Calculated properties

| Crystal | Space group | Method | Spin polarization of the current (negative for minority spin) [%] |
|---|---|---|---|
| Ba5Ac2Nb16O40 | Pm, No. 6 | r2SCAN meta-GGA | 0.0 |